First-principles data

| Compound | Case | Theory | Remark | ΔBE(Ga 2p) relative to the Ga mean in the defect-free film [eV] |
|---|---|---|---|---|
| InGaZnO₄ in the amorphous phase | Ga atom (neighbours O at 1.82, 1.84, 1.84 and 1.90 Å; nearest metal In at 3.01 Å; 2.5 Å from the defect) at interstitial H (charge +1; as a hydroxyl; nearest metals Ga at 2.5 Å, Zn at 2.5 Å, Zn at 2.7 Å, Ga at 2.8 Å and Ga at 3.0 Å) | r²SCAN ΔSCF | not checked against measurements; a learned potential made the glass; includes a lasting rearrangement of the glass; without the cell's charged background, about 0.2 eV higher per unit of positive charge | 0.24 |
| Ga₂O₃ in the amorphous phase | Ga atom (with a share of the trapped electrons; neighbours O at 1.89, 1.94 and 1.95 Å; nearest metal Ga at 2.49 Å; 1.63 Å from the defect) at an O vacancy holding one H (charge -1; as H on metal; the missing O was bonded to 3 Ga; nearest metals Ga at 1.6 Å, Ga at 1.6 Å, Ga at 2.1 Å, Ga at 3.3 Å and Ga at 3.4 Å) | HSE06 ΔSCF on r²SCAN geometries | not checked against measurements; a learned potential made the glass; metals trap two of the electrons, and in HSE06 such forms are almost never as stable as charge +1; without the cell's charged background, about 0.2 eV higher per unit of positive charge | -0.17 |
| non-crystalline In–Ga–Zn oxide with [In]:[Ga]:[Zn] = 2:1:1 | Ga atom (with a share of the trapped electrons; neighbours O at 1.89, 1.93, 2.01 and 2.31 Å; nearest metal Zn at 2.73 Å; 1.78 Å from the defect) at an O vacancy (charge 0; the missing O was bonded to 1 In, 1 Ga and 2 Zn; nearest metals In at 1.5 Å, Ga at 1.8 Å, Zn at 1.8 Å, Zn at 2.8 Å and Ga at 3.7 Å) | r²SCAN ΔSCF | not checked against measurements; a learned potential made the glass | -0.05 |
| amorphous ternary oxide containing gallium and zinc in a mole ratio of 5 to 1 | Ga atom (with a share of the trapped electrons; neighbours O at 1.87, 1.91 and 1.97 Å; nearest metal Ga at 2.43 Å; 1.85 Å from the defect) at an O vacancy holding one H (charge -1; as H on metal; the missing O was bonded to 3 Ga; nearest metals Ga at 1.6 Å, Ga at 1.8 Å, Ga at 2.1 Å, Ga at 3.4 Å and Ga at 3.4 Å) | HSE06 ΔSCF on r²SCAN geometries | not checked against measurements; a learned potential made the glass; metals trap two of the electrons, and in HSE06 such forms are almost never as stable as charge +1; without the cell's charged background, about 0.2 eV higher per unit of positive charge | -0.62 |